First-principles data

transition state for the protolysis reaction WBr5 + (CH3)2NNH2 → W(CH3N(CH3)NH)Br4 + HBr in the gas phase, doublet path | ωB97X-D3(BJ) | length of the breaking W–Br bond 2.83 Å | W–Br Mayer BO (bond being broken) 0.51 | length of the breaking H–N bond 1.42 Å | H–N Mayer BO (bond being broken) 0.23 | incipient W–N bond distance 2.09 Å | Mayer bond order of the forming W-N bond 1.33
gas-phase formation of WBr2Cl3 and HBr from WBr3Cl2 and HCl by protonolysis | ωB97X-D3(BJ) | internuclear separation of the reacting W–Br bond in the first reactant 2.44 Å | Mayer bond order (MBO) of the reactive W–Br bond in the first reactant 1.11 | Hirshfeld charge q_W in reactant 1 0.44 e | internuclear distance of the reacting H–Cl bond in the second reactant 1.28 Å | Mayer bond order in reactant 2 of the H–Cl bond involved in the reaction 0.99